Computed values

- TlInBi₂O₈ [No. 12]: HSE formation enthalpy -0.7 eV per atom
- AgNiP [No. 139]: r²SCAN formation enthalpy -0.1 eV per atom
- SrPdZn₄ [No. 187]: r²SCAN formation enthalpy -0.4 eV per atom
- BiInSb₂Te₆ [No. 160]: LDA formation enthalpy -0.2 eV per atom
- La₂Rh₄CoNiB₂ [No. 139]: r²SCAN formation enthalpy -0.6 eV per atom
- Cs₂MgPbSe₄ [No. 121]: LDA+SOC formation enthalpy -0.9 eV per atom
- HfZrCN [No. 187]: BLYP (remark: doubtful: it includes the strain energy of another functional's geometry) formation enthalpy -1.2 eV per atom
- TiAgNiAl [No. 216]: optB88-vdW formation enthalpy -0.3 eV per atom